r2SCAN+rVV10 run on cubic SiC2N4(111) on a trigonal GaPO4(0001) substrate finished: shortest distance across = 1.65 Å